Calculated properties

| compound | system | theory | remark | result |
|---|---|---|---|---|
| short-circuited TiN(111)/Al0.67Sc0.33N(0001)/TiN(111) capacitor with a wurtzite film and Ti-terminated electrodes | 8 cation planes thick, ordered alloy with zigzag chains of the rarer cation, rock-salt TiN strained to fit the film, abrupt single-domain model, with W in place of the metal of the electrode's first plane at its top interface | RPBE on r2SCAN+rVV10 geometries | not checked against measurements; the electrode is strained by up to 5.6%; an electrode reconstructed | up-minus-down polarization difference in n-type SBH, averaged over both electrodes -0.14 eV; energy asymmetry between the polar states, E(Pup) − E(P_down) -0.97 J/m2 |
| bare Al(111) surface | ordered monolayer of the phosphonic acid C4H11O3P (R-PO(OH)2 → RPO3H* + ½ H2, R = butyl), 4.15 × 10¹⁴ molecules/cm², 2 per cell | rev-vdW-DF2 | - | n(gauche) for the tail bonds 0 per cell; mean number of adsorbate–substrate bonds 2 per molecule; average O(molecule)–Al(surface) bond distance 1.94 Å |